Computed values

Within r²SCAN, TiVRh in P2/c (+3% biaxial strain in the (001) plane, other dimensions held) is found to have a density of states within about 0.4 eV of the Fermi level of 1.028 states/eV per atom, an energy relative to the unstrained cell of 30.91 meV/atom and a mean in-plane stress, positive in tension of 10.71 GPa.
Within WC, Ni6Al5Si in Cmmm, No. 65 is found to have a density of states within about 0.4 eV of the Fermi level of 0.388 states/eV per atom.
Within MS-B86bl, BiO2 in Fm-3m is found to have a density of states within about 0.4 eV of the Fermi level of 0.581 states/eV per atom and an energy relative to the rutile structure of 119.5 meV/atom.
Within vdW-DF2, NbAu6Ni in P4/mmm, No. 123 is found to have a density of states within about 0.4 eV of the Fermi level of 1.454 states/eV per atom.
Within HSE06, Ni2CoCuIn8 in P422, No. 89 is found to have a density of states within about 0.4 eV of the Fermi level of 0.399 states/eV per atom.
Within TM, CoNi6Cu5 in Immm, No. 71 is found to have a density of states within about 0.4 eV of the Fermi level of 1.066 states/eV per atom, a spin polarisation near the Fermi level of -51.17 % and a largest spin moment on one atom of 1.885 μB.
Ni2Ge2TeSe in P21, No. 4 (on the lattice of Pt2Ge2TeSe) was studied in LDA, where its density of states within about 0.4 eV of the Fermi level equals 0.465 states/eV per atom.
Within HISS+SOC, Ta8Ru3Zn in P4/mmm, No. 123 (at 8 GPa) is found to have a density of states within about 0.4 eV of the Fermi level of 0.476 states/eV per atom.
Within BEEF-vdW, Ni5CuIn9 in P31m, No. 157 is found to have a density of states within about 0.4 eV of the Fermi level of 0.305 states/eV per atom.
Within MS-PBEl, La3Cr2N6 in I4/mmm, No. 139 (spins alternating (110) planes) is found to have a density of states within about 0.4 eV of the Fermi level of 0.511 states/eV per atom and a largest spin moment on one atom of 1.269 μB.
NiNbGe2 in P4/nmm, No. 129 (spins ferromagnetic) was studied in LDA, where its density of states within about 0.4 eV of the Fermi level equals 0.606 states/eV per atom and its largest spin moment on one atom equals 0.000 μB.
FeSbO4 in I41md, No. 109 (no spin) was studied in SCAN, where its density of states within about 0.4 eV of the Fermi level equals 0.512 states/eV per atom.
Within BEEF-vdW, Ca2La2CuAgO8 in Amm2, No. 38 is found to have a density of states within about 0.4 eV of the Fermi level of 0.231 states/eV per atom.
ZrCoGe in Pnma, No. 62 (+1% biaxial strain in the (001) plane) was studied in PBEsol, where its density of states within about 0.4 eV of the Fermi level equals 0.726 states/eV per atom, its energy relative to the unstrained cell equals 2.457 meV/atom and its mean in-plane stress, positive in tension equals 2.506 GPa.
Within PBEsol, Hf2TiNi4Ge4 in Immm, No. 71 (+1.6% uniaxial strain along [010], other dimensions held) is found to have a density of states within about 0.4 eV of the Fermi level of 0.463 states/eV per atom, an energy relative to the unstrained cell of 2.878 meV/atom and a uniaxial stress, positive in tension of 4.068 GPa.
Within TM, pyrochlore Y2Mo2O7 (at 5 GPa) is found to have a density of states within about 0.4 eV of the Fermi level of 0.250 states/eV per atom, a spin polarisation near the Fermi level of 96.09 % and a largest spin moment on one atom of 1.704 μB.
Within MS-PBEl, AuLi2 in I41/amd, No. 141 is found to have a density of states within about 0.4 eV of the Fermi level of 0.311 states/eV per atom and an energy relative to the Immm structure of 42.69 meV/atom.
Ta4V6GeSi in P-3m1, No. 164 (+1% biaxial strain in the (0001) plane) was studied in r²SCAN, where its density of states within about 0.4 eV of the Fermi level equals 1.052 states/eV per atom, its energy relative to the unstrained cell equals 2.701 meV/atom and its mean in-plane stress, positive in tension equals 2.520 GPa.
Within r²SCAN, NbMnAl in P63/mmc, No. 194 (no spin) is found to have a density of states within about 0.4 eV of the Fermi level of 1.383 states/eV per atom and an energy relative to the ferromagnetic start of 1096 meV per Mn atom.
NbSi in Cmmm, No. 65 was studied in optB88-vdW, where its density of states within about 0.4 eV of the Fermi level equals 0.535 states/eV per atom.
Within r2SCAN+SOC, CoMn in P4/mmm, No. 123 is found to have a density of states within about 0.4 eV of the Fermi level of 1.074 states/eV per atom, a largest spin moment on one atom of 2.863 μB and a largest orbital moment on one atom, in size of 0.054 μB.
Within r²SCAN, HfWSi2C4 in P3m1, No. 156 (P3m1 order with 40% unlike pairs) is found to have a density of states within about 0.4 eV of the Fermi level of 0.315 states/eV per atom and an energy relative to the P3m1 order with 20% unlike pairs of 81.06 meV/atom.
Within HSE06, Sc3UCo6Ge2 in P3m1, No. 156 (+3% biaxial strain in the (0001) plane, other dimensions held) is found to have a density of states within about 0.4 eV of the Fermi level of 0.517 states/eV per atom, an energy relative to the unstrained cell of 22.60 meV/atom and a mean in-plane stress, positive in tension of 7.992 GPa.
Zr2Pt2Se7Te in P3m1, No. 156 was studied in rMS-RPBEl, where its density of states within about 0.4 eV of the Fermi level equals 0.198 states/eV per atom.